{"compound": "Mn + W system (two neutral atoms in free space)", "system": "lowest electronic state found, relative to the separate atoms", "method": "scalar-relativistic ωB97M-V", "remark": "not checked against measurements; lacks spin-orbit coupling, which matters here", "interaction energy at a separation of 1.6 Å [eV]": 3.705, "interaction energy at a separation of 1.8 Å [eV]": 0.871, "interaction energy at a separation of 2 Å [eV]": -0.243}